{"formula": "HfO2 (amorphous, bare surface)", "case": "(1-ethyl-1,4-cyclohexadiene)(ethylbenzene)ruthenium adsorbed, 1.19 nm² supercell, gas pressure 10 Pa", "xc": "transition-state theory on r²SCAN+rVV10", "remark": "one patch of a glass that a learned potential made", "log10 θ_mol,eq (fractional, non-reactive) at 250 °C": 0.0}
{"formula": "amorphous SiO2 surface with an OH density of 4.1 nm⁻²", "case": "bis(ethylcyclopentadienyl)ruthenium adsorbed on a full inhibitor layer of octylphosphonic acid (bound by OctPO3H2 + OH* → PC8H18O3* + H2O; 4.1 per nm²), 1.45 nm² supercell, gas pressure 10 Pa", "xc": "transition-state theory on optB88-vdW//r²SCAN+rVV10", "remark": "not checked against measurements; one patch of a glass that a learned potential made; the slab has a lower form; with estimated vibrations", "log10 θ_mol,eq (fractional, non-reactive) at 250 °C": -7.1}
{"formula": "bare Ru(0001)", "case": "bis(ethylcyclopentadienyl)ruthenium adsorbed on a full inhibitor layer of (dimethylamino)dimethyl(octyl)silane (bound by SiMe2(nOct)(NMe2) → SiC12H28N* + ½ H2; 1.9 per nm²), 1.57 nm² cell, gas at 10 Pa", "xc": "transition-state theory on optB88-vdW//r²SCAN+rVV10", "remark": "not checked against measurements; the inhibitors move aside, over an unknown barrier; with estimated vibrations", "log10 θ_mol,eq (fractional, non-reactive) at 250 °C": -1.1}
{"formula": "bare TiN(100)", "case": "Mo(CO)6 adsorbed on a full inhibitor layer of ethanethiol (bound by EtSH → C2H5S* + ½ H2; 5.0 per nm²), less one molecule per cell,, 1.78 nm² cell, gas at 10 Pa", "xc": "transition-state theory on optB88-vdW//r²SCAN+rVV10", "remark": "not checked against measurements; with estimated vibrations", "log10 θ_mol,eq (fractional, non-reactive) at 250 °C": -7.4}
{"formula": "bare molybdenum(110)", "case": "Mo(CO)6 adsorbed on a full inhibitor layer of butyltrihydroxysilane (bound by Si(nBu)(OH)3 → SiC4H11O3* + ½ H2; 5.2 per nm²), 1.54 nm² supercell, gas pressure 10 Pa", "xc": "transition-state theory on rev-vdW-DF2//r²SCAN+rVV10", "remark": "not checked against measurements; the reference layer relaxed to a lower form; with estimated vibrations", "log10 θ_mol,eq (fractional, non-reactive) at 250 °C": -10.2}
{"formula": "bare copper(111)", "case": "(cyclopentadienyl)tris(dimethylamido)hafnium adsorbed on a full inhibitor layer of butyltrihydroxysilane (bound by Si(nBu)(OH)3 → SiC4H11O3* + ½ H2; 5.4 per nm²), 1.48 nm² supercell, gas pressure 10 Pa", "xc": "transition-state theory on r²SCAN+rVV10", "remark": "not checked against measurements; the reference layer relaxed to a lower form; with estimated vibrations", "log10 θ_mol,eq (fractional, non-reactive) at 250 °C": -10.5}
{"formula": "amorphous Si3N4 with surface densities of 4.3 NH2 and 4.3 NH per nm²", "case": "bis(ethylcyclopentadienyl)ruthenium adsorbed on a full inhibitor layer of phenol (bound by phenol → C6H5O* + H*; 1.7 per nm²), 1.16 nm² supercell, gas pressure 10 Pa", "xc": "transition-state theory on rev-vdW-DF2//r²SCAN+rVV10", "remark": "not checked against measurements; one patch of a glass that a learned potential made; the slab has a lower form; with estimated vibrations", "log10 θ_mol,eq (fractional, non-reactive) at 250 °C": -6.0}
{"formula": "bare W(110)", "case": "(cyclopentadienyl)tris(dimethylamido)zirconium adsorbed on a full inhibitor layer of butanethiol (bound by BuSH → C4H9S* + ½ H2; 6.1 per nm²), 1.48 nm² cell, gas at 10 Pa", "xc": "transition-state theory on r²SCAN+rVV10", "remark": "not checked against measurements; with estimated vibrations", "log10 θ_mol,eq (fractional, non-reactive) at 250 °C": -11.2}
{"formula": "AlN(0001), with NH2 on three in four of the top Al atoms and NH3 on the rest, carrying the product of N-H* + RuCp2 → N-Ru(C5H5)* + CpH", "case": "H2 adsorbed, 1.00 nm² supercell, gas pressure 10 Pa", "xc": "transition-state theory on rev-vdW-DF2//r²SCAN+rVV10", "remark": "not checked against measurements; the polar slab has an unscreened field; the reference surface relaxed to a lower form", "log10 θ_mol,eq (fractional, non-reactive) at 250 °C": -7.5}
{"formula": "bare C54-TiSi2(001)", "case": "H2 adsorbed on a full inhibitor layer of acetic acid (bound by AcOH → C2H3O2* + H*; 3.2 per nm²), 1.57 nm² cell, gas at 10 Pa", "xc": "transition-state theory on optB88-vdW//r²SCAN+rVV10", "remark": "r2SCAN+rVV10 missed its lab check on layers' densities and losses; the slab has a lower form", "log10 θ_mol,eq (fractional, non-reactive) at 250 °C": -7.4}
{"formula": "amorphous Al2O3 with 7.2 OH per nm²", "case": "bis(2,4-dimethylpentadienyl)ruthenium adsorbed, 2.22 nm² cell, gas at 10 Pa", "xc": "transition-state theory on HSE06-D3(BJ)//r²SCAN+rVV10", "remark": "not checked against measurements; one patch of a glass that a learned potential made; the slab has a lower form", "log10 θ_mol,eq (fractional, non-reactive) at 250 °C": -2.5}
{"formula": "bare Ir(111)", "case": "MoF6 adsorbed, 1.02 nm² cell, gas at 10 Pa", "xc": "transition-state theory on rev-vdW-DF2//r²SCAN+rVV10", "remark": "this method missed its lab check on desorption; the adsorbed molecule has a nearly broken bond", "log10 θ_mol,eq (fractional, non-reactive) at 250 °C": -10.7}
{"formula": "amorphous MoO3 with 4.1 OH/nm² (model of the native oxide on Mo)", "case": "MoO2Cl2 adsorbed on a full inhibitor layer of ethanol (bound by EtOH + OH* → C2H5O* + H2O; 3.4 per nm²), 1.46 nm² supercell, gas pressure 10 Pa", "xc": "transition-state theory on HSE06-D3(BJ)//r²SCAN+rVV10", "remark": "not checked against measurements; one patch of a glass that a learned potential made; with estimated vibrations", "log10 θ_mol,eq (fractional, non-reactive) at 400 °C": -7.9}
{"formula": "amorphous WO3 with 4.1 OH per nm² (a model of tungsten's native oxide), carrying the product of O-H* + RuCp2 → O-Ru(C5H5)* + CpH", "case": "H2 adsorbed, 1.46 nm² supercell, gas pressure 10 Pa", "xc": "transition-state theory on optB88-vdW//r²SCAN+rVV10", "remark": "not checked against measurements; one patch of a glass that a learned potential made; the precursor's own reaction is doubtful", "log10 θ_mol,eq (fractional, non-reactive) at 250 °C": -6.7}
{"formula": "NiSi(010) without adsorbates, in the Pnma convention that takes b as the shortest axis", "case": "bis(cyclopentadienyl)ruthenium adsorbed, 1.13 nm² supercell, gas pressure 10 Pa", "xc": "transition-state theory on optB88-vdW//r²SCAN+rVV10", "remark": "not checked against measurements; the adsorbed molecule has a nearly broken bond; the slab has a lower form", "log10 θ_mol,eq (fractional, non-reactive) at 250 °C": 0.0}